Crystal; Symmetry; Functional; Orientationally averaged effective hole mass (harmonic average) [m0]
HfO6Pb2Zr; #99; TASK; 0.650